First-principles data

With DFT (r2SCAN), we obtain for GePd2Pt2Si3 (space group Pm, monoclinic) a ⟨dNN⟩ (Pd site, 10-fold coordination) of 2.693 Å.